- Co diffusion along the Σ27 (115)[1-10] symmetric tilt grain boundary in fcc Cu: GGA-PBEsol (remark: the same calculation in r2SCAN missed its lab check) segregation energy from its most stable site in bulk Cu (negative if bound) 0.05 eV